[r2SCAN+rVV10//rev-vdW-DF2] surface reaction Mo(N(CH3)2)4(ads) → Mo(CH3NCH2)(N(CH3)2)3(ads) + H(ads) on Mo(321) at a preadsorbed Al coverage of 5.4 nm⁻², 1.67 nm² surface supercell (remark: the same calculation in rev-vdW-DF2 missed its lab check on clean surfaces' barriers): activation barrier from the adsorbed reactant = 0.22 eV, energy of the transition state relative to the gas-phase reactant = -2.81 eV
[rev-vdW-DF2] reaction Co(EtCp)* → Co(cyclo[C(CHCH3)CHCHCHCH])* + H* on Co/Si-terminated CoSi2(110) (remark: this method missed its lab check): activation barrier from the adsorbed reactant = 0.65 eV